Computed values

r2SCAN gives Ag₄Hg₂Ge₂PS₇ (No. 44) (close dopant pair) a shortest P–P distance of 3.541 Å.